With PBEsol ΔSCF on r2SCAN+rVV10 geometries, we obtain for a C atom (bonded to H and 2 C; one of 4 alike) of intact adsorbed MgCp2 on pristine (-111) facet of m-HfO₂ (coverage 0.76 per nm²) (remark: its lab check passed, but had no case like this; partly dissociated, with a bond stretched by over 18%) a C 1s binding energy (referenced to the vacuum level of the adsorbate-free surface, calibrated to one measured line) of 289.24 eV.